Crystal & Space group & System & Theory & Remark & Magnetic moment of Ge at the site nearest the fault plane [Bohr magnetons] & Local magnetic moment on Ge in the bulk-like region away from the fault [Bohr magnetons] \\
\hline
Ru-Al compound RuAl & Pm$\bar{3}$m, No. 221 & Ge occupying the Ru site at the (110) glide plane, sheared to the top of the [001] slip barrier, & r2SCAN & this method probably overstates the magnetism & 0.00 & 0.00 \\